Computed values

RbUS$_2$ in R$\bar{3}$m, no. 166 by r²SCAN+rVV10 → magnetic moment 0.75 μ_B/atom
P21/m MoTe2(001) on R-3m CuRhO2(10-14) by r²SCAN+rVV10 with HSE06 band edges (remark: this method failed a lab check: a barrier's change between two metals on one substrate) → n-SBH 1.16 eV, p-SBH 1.11 eV
RbUOsO$_6$ in Imma, no. 74 by r²SCAN → abs(C$_Q$) for Os 394 MHz, frequency of the uppermost Os NQR line 197 MHz
Cu$_2$TiS$_3$ in C2/m, no. 12 by r²SCAN + SOC (remark: The undoped crystal's own electrons and holes change the coefficient by 10 μV/K or more up to 10¹⁹ per cm³ at 600 K and up to 10²⁰ at 900 K, and the second set's often at heavier doping and lower temperature too. Those values hang on the gap, and on giving electrons and holes the same relaxation time. r2SCAN usually makes a gap too narrow) → intrinsic Seebeck coefficient along the direction of highest electrical conductivity at 300 K -43 μV/K, intrinsic Seebeck coefficient along the direction of highest electrical conductivity at 900 K -24 μV/K, thermoelectric power of the undoped crystal along its second-best conducting axis at 600 K 15 μV/K, thermoelectric power of the undoped crystal along its second-best conducting axis at 900 K -4 μV/K
Cu$_2$HgSiSe$_3$S in Cm, no. 8 by GW (G0W0 from r²SCAN) → calculated E$_g$^dir 0.94 eV, calculated E$_g$ (with SOC) 0.93 eV, calculated spin-orbit-corrected direct band-gap energy 0.93 eV
La2Ir2O7 in Fd-3m by r²SCAN → abs(C$_Q$) for Ir 238 MHz, frequency of the uppermost Ir NQR line 119 MHz
ZrAgAu in P2$_1$/m, no. 11 by r²SCAN → Ag-site V$_{zz}$ -0.45 ×10²¹ V/m², asymmetry parameter of the electric field gradient at Ag 0.70
NbNiB$_3$ in Cmcm, no. 63 by r²SCAN → C$_{55}$ 140 GPa, C$_{66}$ 93.2 GPa
Ca$_5$(O$_2$)(PO$_4$)$_3$ in P6$_3$/m, no. 176 by HSE → max abs(m) in O atomic spheres 0.35 μ_B
Sc$_2$Co$_3$ in Immm, no. 71 by r²SCAN + SOC → Sc orbital moment for magnetization along the c axis -0.007 μ_B
MgBeSe$_2$ in Cm, no. 8 by r²SCAN (remark: signs depend on the cell's orientation) → 31 component of the linear electro-optic tensor r 0.08 pm/V, 53 component of the linear electro-optic tensor r -0.06 pm/V
ZrCuAuAl in P$\bar{6}$m2, no. 187 by r²SCAN → Au-site V$_{zz}$ 1.57 ×10²¹ V/m², asymmetry parameter of the electric field gradient at Au 0.00